{"formula": "N1 Zn1 Zr3(130) slab", "sg": "Cmcm, no. 63", "xc": "r2SCAN", "remark": "on (130), next to Zr", "kinetic barrier to dissociation of surface-bound H2 with the r2SCAN meta-GGA [eV]": 0.03, "r2SCAN saddle-point energy for H2 dissociation [eV]": -0.30}
{"formula": "Ge5 Ti6(010) slab", "sg": "Ibam, no. 72", "xc": "r2SCAN", "remark": "on (010), next to Ti", "kinetic barrier to dissociation of surface-bound H2 with the r2SCAN meta-GGA [eV]": 0.12, "r2SCAN saddle-point energy for H2 dissociation [eV]": -0.27}
{"formula": "Zr3AlO", "sg": "Cmcm", "case": "(010) surface", "xc": "r2SCAN", "remark": "on (010), next to Zr", "kinetic barrier to dissociation of surface-bound H2 with the r2SCAN meta-GGA [eV]": 0.07, "r2SCAN saddle-point energy for H2 dissociation [eV]": -0.35, "r2SCAN dissociative adsorption energy of H2 (adjacent fragments) [eV]": -1.99}
{"formula": "N1 O1 Ti6(11-22) slab", "sg": "P-31c, no. 163", "xc": "r2SCAN", "remark": "on (11−22), next to Ti", "kinetic barrier to dissociation of surface-bound H2 with the r2SCAN meta-GGA [eV]": 0.07, "r2SCAN dissociative adsorption energy of H2 (adjacent fragments) [eV]": -2.80, "r2SCAN saddle-point energy for H2 dissociation [eV]": -0.28}